Calculated properties

Ge4Si5C3 (P3m1) by SCAN -> computed band gap 0.00 eV